First-principles data

PET-OMat-S (machine-learned potential) run on TaWCN in Pmm2, +1.5% uniaxial strain along [001] finished: E_strained − E_unstrained = 4.312 meV per atom, longitudinal stress in uniaxial tension (+) or compression (−) = 8.375 GPa
PET-OMat-S (machine-learned potential) run on tetragonal SrHfO3 in I4/mcm, +1.5% uniaxial strain along [100] finished: E_strained − E_unstrained = 2.069 meV per atom, longitudinal stress in uniaxial tension (+) or compression (−) = 3.155 GPa